compound & space group & system & method & remark & result & measured \\
\hline
cubic Fe$_{2}$SiTa & Fm$\bar{3}$m & - & r2SCAN+rVV10 & - & formation energy -0.31 eV/atom & - \\
Cs3SiSe3 & C2/m & (110) surface & r²SCAN & may be polar & E$_{surf}$ 0.29 J m⁻² & - \\
ZrRh2Pt & P4/mmm & (111) surface & r²SCAN & - & E$_{surf}$ 2.27 J m⁻² & - \\
triclinic FMoO$_{5}$V & P1 & - & r2SCAN+rVV10 & - & volume per atom 12.0 Å³ per atom & - \\
Mn2RhSi & I-4m2 & - & r²SCAN & - & theoretical E$_{g}$ 0.00 eV & - \\
monoclinic Cu$_{2}$F$_{8}$Ni & P2$_{1}$ & - & r2SCAN+U & - & maximum atomic magnetic moment μ$_{max}$ 1.64 μ_B; saturation magnetisation μ_0M_s 0.00 T; magnetic energy difference ΔE = E$_{other}$ − E$_{FM}$ (lowest-energy other order) -107 meV per magnetic atom & - \\
monoclinic Cd$_{3}$Cr$_{9}$S$_{15}$Te & Pm & - & HSE & - & maximum atomic magnetic moment μ$_{max}$ 3.37 μ_B; saturation magnetisation μ_0M_s 0.59 T; magnetic energy difference ΔE = E$_{other}$ − E$_{FM}$ (lowest-energy other order) 4 meV per magnetic atom & - \\
triclinic Ag$_{2}$CoS$_{3}$Zn & P1 & - & r2SCAN+rVV10 & - & volumetric mass density 6.23 g/cm^3; energy relative to competing phases 118 meV/atom; cohesion energy 3.57 eV/atom; total DOS at the Fermi energy 0.18 per eV per atom & - \\
orthorhombic Al$_{2}$S$_{5}$SrZn & Pna2$_{1}$ & - & r²SCAN & - & volume per atom 24.4 Å³ per atom & - \\
tetragonal Be$_{2}$CoFe$_{4}$Si & I4/mcm & - & r2SCAN with spin-orbit coupling in second variation & - & r2SCAN orbital moment on the atom with the largest magnetic moment 0.053 μ_B & - \\
CaCu2O3 & C2/c & - & r2SCANh & - & net magnetization 0.00 μB/atom & - \\
hexagonal Bi$_{5}$La$_{3}$Ti & P6$_{3}$/mcm & - & r²SCAN & - & formation energy -0.94 eV/atom & - \\
triclinic AgSb$_{2}$TaTe$_{6}$ & P1 & - & r2SCAN+rVV10 & - & volume per atom 29.6 Å³ per atom & - \\
rhombohedral CO$_{2}$PScTh$_{2}$ & R3m & - & HSE & - & theoretical E$_{g}$ 1.06 eV & - \\
rhombohedral FeNaO$_{3}$ & R$\bar{3}$c & - & r²SCAN & - & maximum atomic magnetic moment μ$_{max}$ 2.70 μ_B; saturation magnetisation μ_0M_s 0.94 T; magnitude of the spin polarisation of the Fermi-level density of states 46 %; magnetic energy difference ΔE = E$_{other}$ − E$_{FM}$ (lowest-energy other order) 26 meV per magnetic atom & - \\
MnRhZrO5 & Cc & - & r2SCAN+U & - & maximum atomic magnetic moment μ$_{max}$ 3.46 μ_B; saturation magnetisation μ_0M_s 0.51 T; magnetic energy difference ΔE = E$_{other}$ − E$_{FM}$ (lowest-energy other order) 2 meV per magnetic atom & - \\
tetragonal AsCdRb & P4/nmm & - & r2SCAN+rVV10 & - & reaction energy for release of solid Cd 0.47 eV per Cd atom & - \\
tetragonal Fe$_{4}$PdRh$_{3}$ & P4/nmm & - & r²SCAN & - & net magnetization 2.07 μB/atom & - \\
Co2FeAl & Fm-3m & - & GGA-PBEsol & - & B$_{0}$ 210 GPa & - \\
hexagonal diantimony tetroxide & P$\bar{6}$m2 & (0001) slab & r²SCAN & - & E$_{surf}$ 0.23 J m⁻² & - \\
monoclinic LaMgNaO$_{6}$W & Pc & - & r²SCAN & - & theoretical minimum direct band gap 3.58 eV & - \\
trigonal La$_{2}$MoO$_{6}$ & P$\bar{3}$c1 & (10$\bar{1}$2) slab & r²SCAN & - & E$_{surf}$ 0.57 J m⁻² & - \\
Bi2NiS5 & P1 & - & r2SCAN+rVV10 & - & formation energy -0.37 eV/atom & - \\
cubic cobalt disulfide & Pa$\bar{3}$ & (100) slab & r2SCAN+rVV10 & - & E$_{surf}$ 0.76 J m⁻² & - \\
hexagonal As$_{5}$Cr$_{3}$EuTi & P6$_{3}$mc & - & r²SCAN & - & net magnetization 1.00 μB/atom & - \\
η-AuSn4 & Ccce & no spin & r²SCAN & - & volumetric mass density 8.75 g/cm^3; cohesion energy 3.26 eV/atom; total DOS at the Fermi energy 0.431 per eV per atom & AuSn4 (η, PtSn4 type, Aea2): density 9.2 g/cm³ \\
rhombohedral CuLuTe$_{2}$ & R$\bar{3}$m & - & r2SCAN+rVV10 & - & B$_{0}$ 62 GPa & - \\
monoclinic CaGe$_{2}$InRu & C2/m & - & r²SCAN & - & volumetric mass density 6.42 g/cm^3; energy relative to competing phases 71 meV/atom; cohesion energy 4.13 eV/atom; total DOS at the Fermi energy 0.34 per eV per atom & - \\
orthorhombic BC$_{2}$Ta$_{3}$ & Pmmn & - & r²SCAN & - & volume per atom 11.2 Å³ per atom & - \\
orthorhombic aluminum monoxycarbide & Pna2$_{1}$ & - & HSE & - & theoretical E$_{g}$ 3.93 eV & - \\
monoclinic Cu$_{5}$S$_{4}$Y & P2/c & - & r2SCAN+rVV10 & - & volumetric mass density 5.34 g/cm^3; energy relative to competing phases 28 meV/atom; cohesion energy 4.49 eV/atom & - \\
triclinic CMgPd & P1 & - & r²SCAN & - & net magnetization 0.00 μB/atom & - \\